Compound & Space group & System & Method & Remark & Specific surface energy [J/m2] \\
\hline
Ca2AsI & R-3m & (11-20) surface, 6.5 Å film & CHGNet 0.3.0+D3(BJ) (machine-learned potential) & - & 0.76 \\
Ga2RuSc6 & P-62m, hexagonal & (10-10) surface plane, t_film = 19.8 Å & PET-OMat-S (machine-learned potential) & - & 1.08 \\
ZnKP & P6_3/mmc, hexagonal & (11-20) surface plane, t_film = 6.1 Å & HSE06 hybrid DFT & - & 0.57 \\
Al2ScSi2 & P-3m1, trigonal & (11-20) surface plane, t_film = 10.3 Å & PET-OMAD-S (machine-learned potential) & - & 1.18 \\
CuW4Ta5 & P4/mmm, tetragonal & (110) surface plane, t_film = 4.5 Å & r2SCAN+SOC & - & 2.90 \\
ZnCu2Y & Pnma, orthorhombic & (100) surface plane, t_film = 3.4 Å & MACE-MPA-0 (machine-learned potential) & - & 1.31 \\
AlPdZr2 & P4/mmm, tetragonal & (110) surface plane, t_film = 4.2 Å & MACE-MPA-0 (machine-learned potential) & - & 1.50 \\
Pb2SnSeTe2 & P3m1 & (11-20) surface, 11.1 Å film & DFT (PBEsol) & - & 0.40 \\
Al2InP2As & I-4m2, tetragonal & (100) surface plane, t_film = 8.0 Å & SevenNet-l3i5 (machine-learned potential) & - & 0.71 \\
Al5Ir4Ti & P4/mmm, tetragonal & (110) surface plane, t_film = 8.3 Å & MACE-MPA-0 (machine-learned potential) & - & 1.82 \\
Ga3In2As2Sb3 & Imm2, orthorhombic & (100) surface plane, t_film = 4.3 Å & HISS & doubtful: it includes the strain energy of another functional's geometry & 0.46 \\
Ti2TaC2N & P-3m1 & (10-10) surface, 5.3 Å film & DFT (PBEsol) & - & 3.81 \\
NiMn3 & P6_3/mmc, hexagonal & (0001) surface plane, t_film = 7.8 Å & MEAM (force field) & - & 1.43 \\
BiAuTe & P2_13, cubic & (001) surface plane, t_film = 3.4 Å & r2SCAN meta-GGA & - & 0.18 \\
Y2ZnSn & P21/m & (100) surface, 11.2 Å film & PET-OMat-S (machine-learned potential) & - & 1.01 \\
Cu2PSe4 & I-42m, tetragonal & (101) surface plane, t_film = 4.8 Å & SevenNet-l3i5 (machine-learned potential) & - & 0.08 \\